## V2CoNi5 (space group I4/mmm, #139)
PBEsol results
net magnetic moment μ: 0.12 μB per atom

## InGa2Te2Se (space group Cm, #8), ultrathin sheet, 1-layer
PBEsol+D3 results
CBM depth below vacuum: 3.78 eV

## (100)-oriented TaIr surface (space group Pmma, #51), 13.7 Å thick
PBEsol results
density of states within about 0.2 eV of the Fermi energy: 0.595 states/eV per atom

## Ta3MoAs3P (space group Cm, #8)
r2SCAN results
density of states within about 0.2 eV of the Fermi energy: 0.372 states/eV per atom

## Rh2AgZn3 (space group P4/mmm, #123), neutral rhodium vacancy (V_Rh), vs. pure elements, 24 atoms/cell
r2SCAN+SOC results
defect formation enthalpy ΔH_f: 1.15 eV

## CaMgAu4In2 (space group R-3m), (11-20) surface, 9.5 Å film
HSE06 results
WF: 4.05 eV

## Heusler DyPd2Sn, indium replacing tin (In_Sn), substitution level 1/8
SevenNet-l3i5 (machine-learned potential) results
substitutional energy: 0.21 eV

## aluminum niobate (AlNbO4) (space group C2/c, #15)
r2SCAN results
hole effective mass (harmonic mean over directions): 1.150 m0

## 6H-zinc sulfide
CAM-B3LYP results
theoretical maximum bandgap in the neighbourhood of the Fermi energy: 6.040 eV
theoretical HOMO-LUMO energy gap ΔE_HL: 6.040 eV
observed: band gap 3.84 eV (6H)

## TaNiP (space group Pnma), (100) surface, 9.1 Å film
r2SCAN+rVV10 results
surface formation energy: 2.89 J m⁻²

## Mn2SSe2 (space group R-3m, #166), ultrathin sheet, 2-layer stack
HSE06 results
density of states within about 0.2 eV of the Fermi energy: 0.207 states/eV per atom
spin polarization around the Fermi energy: 100 %
highest spin moment of any atom: 4.247 Bohr magnetons

## (100)-oriented AlHfNbO6 surface (space group P42nm, #102), 4.7 Å thick
HSE06 results
theoretical E_g (direct): 4.992 eV

## Sr7PbO8 (space group Fm-3m, #225)
r2SCAN+rVV10 results
theoretical density: 5.744 g/cm^3
average nearest-neighbor distance: 2.562 angstrom
a: 10.31 angstrom
average distance from Pb to its 4 nearest neighbors: 2.621 angstrom
average distance from Sr to its 4 nearest neighbors: 2.572 angstrom

## L12 VRh3
TASK results
density of states within about 0.4 eV of the Fermi energy: 0.664 states/eV per atom

## CdHgTe2 (space group P21/c, #14), neutral cadmium vacancy (V_Cd), 32 atoms per supercell
HSE06+D3(BJ) results
theoretical maximum bandgap in the neighbourhood of the Fermi energy: 1.087 eV
theoretical HOMO-LUMO energy gap ΔE_HL: 1.087 eV

## YZrZn2, (110) film, about 7 Å thick (on the ordered crystal's own axes), with La for the outermost Y
HSE06 results
density of states within about 0.2 eV of the Fermi energy: 0.714 states/eV per atom

## Y2ScIn2 (space group P4/mbm), (101) surface, 7.6 Å film
TASK results
WF: 2.98 eV

## strontium zirconate (SrZrO3) (space group C2/c, #15)
HSE12 results
theoretical E_g (direct): 6.319 eV

## Fe2P-type Pd2Ge
SOGGA results
mean atomic volume: 14.5 Å^3/atom

## Al3PO7 (space group R3m, #160), neutral hydrogen at an interstitial site (H_i), 33 atoms per supercell
HSE06 results
theoretical maximum bandgap in the neighbourhood of the Fermi energy: 6.932 eV
theoretical HOMO-LUMO energy gap ΔE_HL: 0.000 eV

## BaZnIn6 (space group P4/mmm, #123), neutral barium vacancy (V_Ba), vs. pure elements, 32 atoms/cell
PET-OMat-S (machine-learned potential) results
defect formation enthalpy ΔH_f: 2.58 eV

## Pt2In3 (space group P-3m1, #164), manganese replacing platinum (Mn_Pt), substitution level 1/12
r2SCAN results
density of states within about 0.4 eV of the Fermi energy: 0.268 states/eV per atom
spin polarization around the Fermi energy: -10.05 %
total spin moment m_s of the cell: 3.731 Bohr magnetons
highest spin moment of any atom: 3.990 Bohr magnetons

## EuZn2Sn2 (space group P4/nmm, #129), neutral europium on the zinc site (Eu_Zn) (5-fold site), 30 atoms per supercell
PBEsol results
average outward displacement of the defect's nearest neighbors: 0.269 angstrom
maximum atomic displacement in the host lattice: 0.533 angstrom

## TiAl3-type TaPd3, cadmium replacing tantalum (Cd_Ta), substitution level 1/9
r2SCAN results
substitutional energy: 0.62 eV